Simulation summary

Crystal & Symmetry & System & Functional & Remark & Result \\
\hline
MgLa2InN & P4/mmm & - & r2SCAN+SOC & - & electronic DOS in a window of about ±0.2 eV centered on the Fermi energy 0.269 states/eV per atom \\
Fr2LuAgBr6 & Fm-3m & +1.5% uniaxial strain along [110] & DFT (r2SCAN) & - & total energy per atom referenced to zero strain 0.628 meV atom⁻¹; longitudinal stress in uniaxial tension (+) or compression (−) 0.375 GPa \\
Ba$_2$LaFeO$_6$ & Fm-3m & - & LAK & not the ground state & magnetic moment per atom 0.3 μ_B/atom \\
Au$_4$Zn & I4/mmm & - & r2SCAN+D4+SOC & - & electronic DOS in a window of about ±0.2 eV centered on the Fermi energy 0.264 states/eV per atom \\